Simulation summary

r2SCAN run on As₃CuGa₄S₂ in I4̄m2, #119 finished: high-frequency dielectric constant ε∞ (r2SCAN) = 10.44